Computed values

| Formula | Symmetry | Case | Method | Calculated E$_{gap}$ [eV] |
|---|---|---|---|---|
| In$_{3}$AlN$_{3}$P(11-20) surface | No. 156 | 8.9 Å film | HSE12 | 1.02 |
| LaNiGe(11-20) surface | No. 194 | 4.1 Å film | DFT (PBEsol) | 0.00 |
| LiScTi$_{2}$O$_{6}$ | No. 26 | - | N12 | 3.05 |
| V2SnO6 | P-31m | (11-20) surface, 4.9 Å film | DFT (PBEsol) | 1.40 |
| CoNiAl$_{6}$ | No. 160 | - | PBEsol+DMFT | 0.00 |
| AuCu$_{2}$NiSn$_{2}$(100) surface | No. 12 | 19.5 Å film | DFT (PBEsol) | 0.00 |
| NdCrO4 | I41/amd | - | hybrid DFT (HSE06) | 0.00 |
| YZr$_{3}$C$_{2}$S$_{2}$(11-20) surface | No. 156 | 6.9 Å film | hybrid DFT (HSE06) | 0.00 |
| Ti$_{4}$CSb$_{2}$(001) surface | No. 139 | 14.0 Å film | DFT (r2SCAN) | 0.00 |
| Ca4La2As3O2 | I4/mmm | (101) surface, 13.3 Å film | DFT (LDA) | 0.00 |
| HfZr$_{2}$S$_{3}$Se$_{3}$ | No. 146 | 2D slab, 2 layers | HISS+SOC | 1.59 |
| AuAg$_{2}$In | No. 164 | - | hybrid DFT (HSE06) | 0.00 |